## CaLaPdZn2 (space group Imm2), -1.2% biaxial strain in the (100) plane
r2SCAN results
longest La bond length in the first coordination shell: 3.807 Å
strain perpendicular to the (100) plane: 0.750 %

## LaCeIr₂Ga₆ (space group Amm2), biaxially strained by +1% in the (001) plane
r2SCAN results
longest La bond length in the first coordination shell: 3.425 Å
strain perpendicular to the (001) plane: -1.166 %

## LaTaO4 (space group Cmc21), +2% uniaxial strain along [010]
r2SCAN results
longest La bond length in the first coordination shell: 3.018 Å
avg. transverse strain ε_T: -0.368 %

## Na₂La₄Ta₂S₁₁O (space group P1), at a pressure of 3 GPa
r2SCAN results
longest La bond length in the first coordination shell: 3.236 Å
relative change in volume ΔV/V_0: -5.130 %

## LaAuSe2 (space group Pnnm), -1.5% biaxial strain in the (010) plane
HSE06 results
longest La bond length in the first coordination shell: 3.055 Å
strain perpendicular to the (010) plane: 1.927 %

## La4Cu3Ge (space group Pmm2), +0.8% biaxial strain in the (001) plane
PBEsol results
longest La bond length in the first coordination shell: 3.149 Å
strain perpendicular to the (001) plane: -1.276 %

## La₄S₂TeSeH₄ (space group C2/m), biaxially strained by +1.6% in the (001) plane
r2SCAN results
longest La bond length in the first coordination shell: 2.423 Å
strain perpendicular to the (001) plane: -0.792 %

## Na2LaBiS4 (space group P2/m), +1.5% uniaxial strain along [100]
r2SCAN results
longest La bond length in the first coordination shell: 2.900 Å
avg. transverse strain ε_T: -0.299 %

## LaSbS₂F₂ (space group Pmn2₁)
r2SCAN results
longest La bond length in the first coordination shell: 2.390 Å

## La₄CuIn₃ (space group Pmm2), under uniaxial strain of -0.5% in the [010] direction
r2SCAN results
longest La bond length in the first coordination shell: 3.984 Å
avg. transverse strain ε_T: 0.181 %

## La₂Y₂PSbBi₂ (space group P2/m), biaxially strained by +2.4% in the (100) plane
r2SCAN results
longest La bond length in the first coordination shell: 3.286 Å
strain perpendicular to the (100) plane: -2.187 %

## La₄O₄TeS (space group Cmmm), biaxially strained by +1.6% in the (100) plane
r2SCAN results
longest La bond length in the first coordination shell: 2.381 Å
strain perpendicular to the (100) plane: -0.913 %

## double perovskite NaLa₂TaO₆, under uniaxial strain of +3% in the [100] direction
r2SCAN results
longest La bond length in the first coordination shell: 2.847 Å
avg. transverse strain ε_T: -0.945 %

## K₂Li₄LaAcAs₄ (space group C2/m), biaxially strained by +0.5% in the (001) plane
r2SCAN results
longest La bond length in the first coordination shell: 3.406 Å
strain perpendicular to the (001) plane: -0.232 %

## LaSc₅O₉ (space group Cm), under uniaxial strain of -1.6% in the [010] direction
r2SCAN results
longest La bond length in the first coordination shell: 2.579 Å
avg. transverse strain ε_T: 0.454 %

## LaGe₅ (space group Immm), biaxially strained by +2.25% in the (100) plane
r2SCAN results
longest La bond length in the first coordination shell: 3.595 Å
strain perpendicular to the (100) plane: -1.481 %